## tetragonal Pd3Al in I4/mcm, #140
PET-OMat-S (machine-learned potential) results
arithmetic mean of the Voigt and Reuss shear moduli: 45.02 GPa
VRH-averaged elastic modulus E: 123.2 GPa
second-order elastic constant C11: 250.8 GPa
second-order elastic constant C12: 86.57 GPa
second-order elastic constant C13: 128.1 GPa
second-order elastic constant C33: 220.4 GPa

## triclinic AuBi2F12 in P-1, #2, 2D sheet, 1L
HSE06+D3(BJ) results
remark: doubtful: it includes the strain energy of another functional's geometry
heat of formation: -1.45 eV per atom

## SnSi5C2Ge4 in P1, neutral Sn-on-Ge antisite (site 2 of 4), 24-atom cell
v2-sregTM results
remark: doubtful: the cells may differ in a second way, such as a distortion that only some of them made, so their differences needn't come from the stated change
D(E) averaged from about 0.4 eV below to about 0.4 eV above E_F: 0.203 states/eV per atom

## rhombohedral ScAsO3 in R3m, #160, V_{Sc} (q = 0) center, 35-atom simulation cell
DD-PBE0 results
theoretical max. energy gap near E_F: 4.290 eV
theoretical gap between the highest occupied and lowest unoccupied levels: 1.132 eV
total magnetic moment per cell: 1 Bohr magnetons
largest on-site spin moment: 0.188 Bohr magnetons

## monoclinic Ta8HfVB12 in C2/m, #12
SevenNet-0 (machine-learned potential) results
heat of formation: -0.82 eV per atom

## HfNi2Te3 in C2/m
r2SCAN+rVV10 results
heat of formation: -0.50 eV per atom

## HfZr5GaBi2 in Amm2
PBEsol results
K_0: 113 GPa

## monoclinic Ba3YSb3 in C2/c, #15, Ti_{Y} center, 1 of 4 replaced
r2SCAN results
cell parameter a: 10.67 Å
b-axis lattice constant: 13.57 Å
c-axis length: 8.621 Å
average nearest-neighbor distance at the 5-coordinate dopant site: 2.987 Å
atomic volume change ΔΩ/Ω_0: -1.741 %